We ran r2SCAN meta-GGA on an extra N atom in amorphous MoN (mean over cells, without zero-point energy) (remark: not checked against measurements; the glass itself settled at a saddle, which makes this unsure; a most stable site has a host atom moved to another place, and a lower one may have been missed; one hop may have a higher saddle; the chain of hops may not join up in DFT; leaves out a cell with no converged saddle; exchange with the host's own atoms wasn't searched, and may be easier; for H in metallic glasses such barriers are mostly above the measured ones; a learned potential made the glass) and found that its activation energy for diffusion is 2.50 eV.
We ran PBEsol on rescaled r²SCAN geometries on an additional H atom in a-Ti₄₂Si₈N₅₀ (in one cell, at the highest saddle of the easiest endless path, with nearby atoms N 1.51, Ti 1.88, Si 1.94 Å away, without zero-point energy) (remark: not checked against measurements; the glass itself settled at a site, which makes this unsure; for H in metallic glasses such barriers are mostly above the measured ones; a learned potential made the glass) and found that its activation energy for diffusion is 1.40 eV.
We ran RPBE on rescaled r²SCAN geometries on an additional F atom in a-WSi₂ (averaged over cells, excluding ZPE) (remark: not checked against measurements; a cell of the glass isn't fully settled; a most stable site has a host atom moved to another place, and a lower one may have been missed; an unconverged hop may be higher; for H in metallic glasses such barriers are mostly above the measured ones; a learned potential made the glass) and found that its activation energy for diffusion is 2.13 eV.
When an extra F atom in amorphous Mo2C (in one cell, at the highest saddle of the easiest endless path, with nearby atoms Mo 2.04, Mo 2.06, Mo 2.24, Mo 2.36, Mo 2.49 Å away, without zero-point energy) is calculated with RPBE on rescaled r²SCAN geometries (remark: not checked against measurements; a most stable site has a host atom moved to another place, and a lower one may have been missed; an unconverged hop may be higher; for H in metallic glasses such barriers are mostly above the measured ones; a learned potential made the glass), the activation energy for diffusion is 1.78 eV.
When an extra H atom in amorphous W2N (mean over cells, without zero-point energy) is calculated with PBEsol on rescaled r²SCAN geometries (remark: not checked against measurements; the glass itself settled at a site, which makes this unsure; for H in metallic glasses such barriers are mostly above the measured ones; a learned potential made the glass), the activation energy for diffusion is 1.04 eV.
We ran r2SCAN meta-GGA on an additional F atom in a-W₂N (in one cell, at the highest saddle of the easiest endless path, with nearby atoms W 2.07, N 2.24, N 2.27, N 2.35, W 2.49 Å away, without zero-point energy) (remark: not checked against measurements; the glass itself settled at a site, which makes this unsure; a most stable site has a host atom moved to another place, and a lower one may have been missed; for H in metallic glasses such barriers are mostly above the measured ones; a learned potential made the glass) and found that its activation energy for diffusion is 3.04 eV.
When an additional F atom in a-Ta₂N (in one cell, at the highest saddle of the easiest endless path, with nearby atoms Ta 2.03, Ta 2.08, Ta 2.27, N 2.31 Å away, without zero-point energy) is calculated with PBEsol on rescaled r²SCAN geometries (remark: not checked against measurements; a cell of the glass isn't fully settled; a most stable site has a host atom moved to another place, and a lower one may have been missed; for H in metallic glasses such barriers are mostly above the measured ones; a learned potential made the glass), the activation energy for diffusion is 3.38 eV.
When an additional O atom in a-TiSi (in one cell, at the highest saddle of the easiest endless path, with nearby atoms Si 1.70, Ti 2.05, Ti 2.21, Ti 2.44 Å away, without zero-point energy) is calculated with PBEsol on rescaled r²SCAN geometries (remark: not checked against measurements; a most stable site has a host atom moved to another place, and a lower one may have been missed; for H in metallic glasses such barriers are mostly above the measured ones; a learned potential made the glass), the activation energy for diffusion is 1.98 eV.
When an additional C atom in a-TaN (averaged over cells, excluding ZPE) is calculated with RPBE on rescaled r²SCAN geometries (remark: not checked against measurements; a most stable site has a host atom moved to another place, and a lower one may have been missed; leaves out a cell with no converged saddle; for H in metallic glasses such barriers are mostly above the measured ones; a learned potential made the glass), the activation energy for diffusion is 3.55 eV.
When an additional O atom in a-Ti₃₇Al₂₇C₃₆ (in one cell, at the highest saddle of the easiest endless path, with nearby atoms Al 1.80, Al 1.87, Ti 1.96, Ti 2.46 Å away, without zero-point energy) is calculated with RPBE on rescaled r²SCAN geometries (remark: not checked against measurements; the glass itself settled at a site, which makes this unsure; a site's energy may be too low, if the glass itself settled; a most stable site has a host atom moved to another place, and a lower one may have been missed; for H in metallic glasses such barriers are mostly above the measured ones; a learned potential made the glass), the activation energy for diffusion is 1.24 eV.
We ran RPBE on rescaled r²SCAN geometries on an additional Cl atom in a-MoN (averaged over cells, excluding ZPE) (remark: not checked against measurements; a site's energy may be too low, if the glass itself settled; a most stable site has a host atom moved to another place, and a lower one may have been missed; the glass itself settled at a site, which makes this unsure; leaves out a cell with no converged saddle; for H in metallic glasses such barriers are mostly above the measured ones; a learned potential made the glass) and found that its activation energy for diffusion is 4.12 eV.
When an additional F atom in a-MoN (in one cell, at the highest saddle of the easiest endless path, with nearby atoms Mo 2.06, Mo 2.07, Mo 2.14, N 2.21, N 2.23, N 2.33, Mo 2.51 Å away, without zero-point energy) is calculated with RPBE on rescaled r²SCAN geometries (remark: not checked against measurements; a most stable site has a host atom moved to another place, and a lower one may have been missed; for H in metallic glasses such barriers are mostly above the measured ones; a learned potential made the glass), the activation energy for diffusion is 3.14 eV.